hexagonal intermetallic Mn3Sn [P6_3/mmc, no. 194] by GGA-PBEsol (remark: doubtful) → density of states within about 0.2 eV of the Fermi energy 0.959 states/eV per atom, degree of spin polarisation around EF 17.25 %